Within HSE06, Co5Pt4 (I4/mmm) is found to have a calculated VBM–CBM gap of 0.00 eV. Within optPBE-vdW, a (100)-oriented Ag2HgGeSe4 surface (I-42m) (5.9 Å film) is found to have an E_vac − E_VBM of 5.81 eV.